formula & symmetry & system & functional & remark & result \\
\hline
beta-As$_{2}$Te$_{3}$ & - & isolated sheet, 2 ML & PBEsol+D3 & - & electron effective mass 0.05 m_0 \\
Hf2Ti2SSe7 & P3m1 & - & DFT-LDA & doubtful: it includes the strain energy of another functional's geometry & ΔH$_{f}$ -1.31 eV atom⁻¹ \\
monoclinic La$_{3}$NOS$_{2}$(100) & C2/m & thickness t = 7.8 Å & r2SCAN+D3(BJ) & - & E$_{surf}$ 1.47 J/m2 \\
orthorhombic AuCa$_{6}$Pt$_{5}$(001) & Immm & thickness t = 14.7 Å & GGA-PBEsol & - & theoretical band-gap energy 0.00 eV \\
hexagonal Hf$_{2}$S & P6$_{3}$/mmc & $\mathrm{Co_{Hf}}$, 1 out of 16 & r2SCAN meta-GGA & - & substitutional energy 1.70 eV \\
In3Al2N3As2 & Cm & neutral Li interstitial, 30-atom cell, from the pure elements & r2SCAN meta-GGA & - & energy of formation 0.01 eV \\
tetragonal CaO$_{4}$W & I4$_{1}$/a & $\mathrm{Se_{W}}$, 10% Se substitution & HSE06 hybrid DFT & - & theoretical widest band gap in the vicinity of the Fermi level 5.876 eV; theoretical energy gap between occupied and unoccupied states 5.876 eV \\
NbW3Mo8 & Cmmm & - & r2SCAN meta-GGA & - & lattice parameter a 4.480 Å; length of lattice vector b 9.482 Å; c 8.973 Å; ρ$_{calc}$ 12.30 g/cm^3; average nearest-neighbor distance ⟨d$_{NN}$⟩ 2.729 Å; smallest interatomic separation 2.721 Å \\
rhombohedral Ag$_{2}$GaInY$_{4}$(11-20) & R-3m & thickness t = 10.2 Å & DFT-LDA & - & theoretical band-gap energy 0.00 eV \\
double perovskite AlNbO$_{6}$Sr$_{2}$ & - & $\mathrm{Se_{Nb}}$, 1 out of 4 & HISS & doubtful & theoretical widest band gap in the vicinity of the Fermi level 2.070 eV \\
hexagonal Al$_{2}$IrMg$_{4}$Pt & P-6m2 & - & GGA-PBEsol & without LO-TO splitting & highest Γ-point phonon frequency 357 1/cm \\
rhombohedral Ga$_{3}$GeNi$_{4}$ & R3 & - & GGA-PBEsol & - & DOS near E$_{F}$ (about ±0.4 eV) 0.287 states/eV per atom \\
V2Al & I4/mmm & - & rev-vdW-DF2 & - & DOS near E$_{F}$ (about ±0.4 eV) 1.028 states/eV per atom \\
tetragonal Ge$_{2}$Hf$_{2}$Pd(100) & P4/mbm & thickness t = 6.5 Å & mBEEF & - & work function φ 3.78 eV \\
cubic Al$_{4}$Pt$_{3}$Rh & Im-3m & - & r2SCAN meta-GGA & - & volume per atom 14.1 Å^3/atom \\
orthorhombic Co$_{4}$NiRu(110) & Amm2 & thickness t = 5.3 Å & WC & - & DOS near E$_{F}$ (about ±0.2 eV) 1.553 states/eV per atom; electron spin polarization in an energy window around E$_{F}$ -37.41 %; highest spin moment of any atom 1.964 μB \\
monoclinic NiSi$_{4}$Ti & C2/m & $\mathrm{Ni_{Si}}^{×}$ (next to 1 Ni, 3 Si and 3 Ti), 36-atom supercell, elemental reference states & BEEF-vdW & doubtful: it includes the strain energy of another functional's geometry & energy of formation 0.20 eV \\
monoclinic Ac$_{2}$CoO$_{6}$Sn & C2/m & $\mathrm{Co_{Ac}}^{×}$, simulation box of 30 atoms & r2SCAN meta-GGA & not the ground state & total magnetic moment per cell 13 μB; highest spin moment of any atom 2.784 μB \\
tetragonal BCaCo$_{2}$P & I4mm & $\mathrm{Fe_{Co}}$, 1 out of 10 & PBEsol+DMFT & - & long-time d-shell moment in the paramagnet (maximum over sites) 0.146 μB; largest instantaneous d-shell moment m$_{inst}$ 1.667 μB \\
monoclinic Hf$_{2}$S$_{5}$SeTi & Cm & isolated sheet, 1L nanosheet & SCAN+rVV10 & - & EA 5.52 eV \\
orthorhombic CuSbTe & Pnma & - & r2SCAN meta-GGA & without LO-TO splitting & highest Γ-point phonon frequency 197 1/cm \\
NbRuNiAl & I-4m2 & (100) surface, 6.0 Å film & HSE06 hybrid DFT & - & theoretical band-gap energy 0.00 eV \\
tetragonal AuBi$_{2}$Y & P4/mmm & $\mathrm{V_{Y}}^{×}$, simulation box of 32 atoms & vdW-DF-cx & - & DOS near E$_{F}$ (about ±0.4 eV) 0.498 states/eV per atom \\
hexagonal C$_{2}$GaSbSc$_{4}$(11-20) & P-6m2 & thickness t = 8.3 Å & vdW-DF3-opt2 & - & work function φ 3.24 eV \\